First-principles data

crystal, symmetry, case, method, remark, highest zone-center phonon frequency [cm-1]
Sr3Cr2O6, I4/mmm, -, PET-OMat-S (machine-learned potential), without LO-TO splitting, 655
Zn5S3Te2, C2, +1.5% uniaxial strain along [010], DFT-r2SCAN, without LO-TO splitting, 308
Li2CaI4, "C2/m, monoclinic", -, DFT-PBEsol, without LO-TO splitting, 318
V2WO8, Cm, -, DFT-r2SCAN, without LO-TO splitting, 1019
cadmium selenide, "P42/mnm, tetragonal", -, DFT-r2SCAN, without LO-TO splitting, 193
β-zirconium monosilicide, "Cmcm, orthorhombic", -, DFT (LDA), without LO-TO splitting, 410
CSi3, Fmm2, -, DFT-PBEsol, without LO-TO splitting, 711
RbNa2Sc3Te6, "Cm, monoclinic", -, PET-OMAD-S (machine-learned potential), without LO-TO splitting, 244